Calculated properties

We ran harmonic transition-state theory on optB88-vdW//rev-vdW-DF2 on the dissociation of Al(Me-amd)(CH₃)* into Al(Me-amd)* and CH₃* on Al/Ni-terminated NiAl(110) (Me-amd: N,N'-dimethylacetamidinate) (remark: the same calculation in rev-vdW-DF2 missed its lab check on barriers) and found that its base-10 logarithm of the forward reaction rate constant in s⁻¹ at 200 °C is 3.6, its base-10 logarithm of the forward reaction rate constant in s⁻¹ at 300 °C is 5.2, its base-10 logarithm of the forward reaction rate constant in s⁻¹ at 400 °C is 6.4 and its log10 of the backward rate constant in site⁻¹ s⁻¹ at 300 °C and unit coverages is 11.0.